First-principles data

(11-20)-oriented Li5NCl2 surface (space group R-3m), 7.2 Å slab | DFT-r2SCAN | calculated energy band gap: 2.03 eV
InGaSe2 (space group Cm), 2D form, 1L | PBE+D3(BJ) | cleavage energy: 0.33 J m-2
Ru2Cu3Al5 (space group P4/mmm), Zn-for-Al substitution (next to 6 Al and 8 Ru), 1/20 substitution | DFT-r2SCAN | DOS near EF (about ±0.4 eV): 0.322 states/eV per atom
(010)-oriented CuAuTe surface (space group Cmcm), 8.9 Å slab | DFT-PBEsol | DOS near EF (about ±0.2 eV): 0.348 states/eV per atom
Al2PAs (space group R3m) | DFT (LDA) | mh* (harmonic average over directions): 0.272 m_0
(100)-oriented NbNiAl2 surface (space group I-4m2), 5.7 Å slab | DFT-PBE | workfunction: 4.22 eV
In2GaAlN4 (space group Cm) | GFN1-xTB (tight binding) | ΔE_mix vs. Cm Ga3AlN4 and Cm In3AlN4: -34.45 meV per atom
GaAlPSb (space group I2_12_12_1), Sn-for-Ga substitution, 1/8 substitution | PET-MAD-S 1.6 (machine-learned potential) | substitution energy E_sub: 0.89 eV
(001)-oriented rutile WO2 surface, 4.0 Å slab | DFT-PBEsol | surface energy γ: 1.99 J m-2
Zr6CN5 (space group C2/m) | PET-MAD-S 1.6 (machine-learned potential) | VRH shear modulus G: 143.1 GPa | E_Hill: 350.4 GPa | highest zone-center phonon frequency of the computed cell: 572.6 cm^-1 | polycrystalline Poisson's ratio ν (Hill average): 0.225 | aggregate compressional wave velocity VP: 7.548 km s⁻¹ | polycrystalline transverse sound velocity: 4.498 km s⁻¹
In3PAs2 (space group C2221), (110) surface, 11.4 Å film | TPSS | valence band maximum below the vacuum level: 4.92 eV
LaYGeI2 (space group R3m), 2D form, 2-layer-thick film | PBE+D3(BJ) (remark: doubtful) | valence band maximum below the vacuum level: 4.79 eV
Ga3Al3As2Sb4 (space group Cm) | DFT-PBEsol | cell parameter a: 22.00 angstrom | b: 4.239 angstrom | c-axis lattice parameter: 7.339 angstrom | conventional unit cell angle β: 109.4 degrees
HfOs2 (space group P63/mmc), Ta substituting for Hf, 1 in 12 | PW91 | DOS near EF (about ±0.4 eV): 0.888 states/eV per atom
InGaAl2SbAs3 (space group Pm), Si-for-Sb substitution, 1/4 substitution | RPBE | calculated energy of the lowest unoccupied state relative to the highest occupied state: 0.000 eV
(11-20)-oriented MnFeTe2 surface (space group P-3m1), 4.1 Å slab | DFT-PBEsol | total magnetic moment per atom: 1.51 Bohr magnetons per atom